First-principles data

With r2SCAN+U+rVV10, we obtain for LiTiCl4 (P2/m) an atomic volume of 21.5 A^3/atom. Calculations on ZrGe2 (Cmcm) with r²SCAN yield a (ρλ)_max (worst transport axis) of 55.0 ×10⁻¹⁶ Ω m². Calculations on CsNF6 (R-3m) with r²SCAN yield a number of electrons in occupied 5p states per Cs atom of 6.0, an occupied Cs 5p band center relative to the valence band maximum of -3.75 eV, a number of electrons in occupied 2p states per N atom of 2.0, an occupied N 2p band center relative to the valence band maximum of -6.95 eV, a number of electrons in occupied 2p states per F atom of 5.2 and an occupied F 2p band center relative to the valence band maximum of -1.69 eV. Calculations on Sr4PbCl10 (I4/m) with HSE06 yield a calculated electronic band gap of 5.72 eV. Calculations on C26H32N6NiO8 (P-1) with r2SCAN+rVV10 yield a number of electrons in occupied 2p states per C atom of 2.8, an occupied C 2p band center relative to the valence band maximum of -5.11 eV, a number of electrons in occupied 2p states per O atom of 4.6 and an occupied O 2p band center relative to the valence band maximum of -4.85 eV. Calculations on LaRh6SiAs3 (P-6m2) with r²SCAN yield a R(450 nm) of 53 %, a R(550 nm) of 53 %, a R(633 nm) of 52 % and a R(650 nm) of 52 %. Calculations on cubic CsPbCl3 (Pm-3m) with r2SCAN+rVV10 yield a formation energy from the elements of -1.81 eV atom⁻¹. Calculations on Sr3Ca2Bi3 (P63/mcm) with r2SCAN+rVV10 yield a formation energy from the elements of -1.06 eV atom⁻¹. With r²SCAN, we obtain for Sr2Cu3Ga2 (C2/m) a formation energy from the elements of -0.22 eV atom⁻¹. Calculations on Ba2CaPtO6 (Fm-3m) with r²SCAN yield a number of electrons in occupied 5p states per Ba atom of 5.9, a centroid of the occupied Ba 5p PDOS (EF = 0) of -11.24 eV, a number of electrons in occupied 5d states per Pt atom of 7.0, a centroid of the occupied Pt 5d PDOS (EF = 0) of -5.34 eV, a number of electrons in occupied 2p states per O atom of 5.1 and a centroid of the occupied O 2p PDOS (EF = 0) of -2.38 eV. Calculations on RbPbGaF6 (P312) with r²SCAN yield an average volume of rubidium atoms by Bader partitioning of 28.1 Å^3, an average volume of lead atoms by Bader partitioning of 23.6 Å^3, an average volume of gallium atoms by Bader partitioning of 6.5 Å^3 and an average volume of fluorine atoms by Bader partitioning of 17.1 Å^3. With r²SCAN, we obtain for HfMn4Ge6 (Fmm2) a logarithmic volume derivative of the magnetic moment of 2.47 and a bulk modulus under hydrostatic loading of 96.2 GPa. With r²SCAN, we obtain for KLi2BO3 (Pnma) an electron effective mass of 0.59 m0. Calculations on CoPtSnO6 (P42nm) with HSE06 yield a calculated smallest direct band-gap energy Eg,dir of 1.03 eV. Calculations on V4CrNi (P4/mmm) with r²SCAN yield a (ρλ)_max (worst transport axis) of 13.7 ×10⁻¹⁶ Ω m². With r²SCAN, we obtain for CoNi2As4 (C2/m) a plasma frequency of 4.65 eV, a vF,rms of 5.62 ×10⁵ m/s, an interconnect figure of merit ρλ of 13.6 ×10⁻¹⁶ Ω m², an ωp,min of 3.23 eV, a maximum plasma energy ħω_p of 6.14 eV and a ρ × λ (best axis) of 8.16 ×10⁻¹⁶ Ω m². With HSE06, we obtain for Li3MnH7 (Cm) a size of the largest magnetic moment inside any manganese atomic sphere of 0.87 Bohr magnetons. Calculations on C5H5CuN3O6 (C2/c) with r2SCAN+rVV10 shifted to the HSE06 gap yield a n(0) of 1.71, an electronic contribution to the dielectric constant of 2.94, a n at 589 nm of 1.75, a zero-frequency electronic birefringence Δn(0) of 0.202, a birefringence Δn at 589 nm of 0.221 and an Abbe's number of 27. With r2SCAN+U, we obtain for RbMnO2 (P-1) an elastic constant C44 of 18.8 GPa, an elastic constant C55 of 11.4 GPa, an elastic constant C66 of 19.3 GPa, an elastic constant C14 of -3.2 GPa, an elastic constant C15 of -1.4 GPa and an elastic constant C16 of -1.8 GPa. With r2SCAN+rVV10, we obtain for KVH2Cl8 (P-1) a number of electrons in occupied 3p states per Cl atom of 5.3 and an occupied Cl 3p band center relative to the valence band maximum of -1.81 eV. With r²SCAN, we obtain for Pt6InAs (P4/mmm) a number of electrons in occupied 4s states per As atom of 1.8, a centroid of the occupied As 4s PDOS (EF = 0) of -11.68 eV, a number of electrons in occupied 4p states per As atom of 3.1 and a centroid of the occupied As 4p PDOS (EF = 0) of -6.01 eV. With r²SCAN, we obtain for NiRhBi2 (P-3m1) a density of states at the Fermi level with spin-orbit coupling of 0.60 per eV per atom. Calculations on HfMo2Be9 (R-3m) with r²SCAN yield a mean imaginary dielectric constant ε₂ due to interband transitions at wavelengths of 800 to 2500 nm of 44. With r²SCAN, we obtain for CuAs2Te (C2/m) an atomic volume of 20.7 A^3/atom.